Computed values

Calculations on monoclinic GeSeS [P21/c, No. 14] with r²SCAN yield a shear modulus of 7 GPa and a Young's modulus of 18 GPa.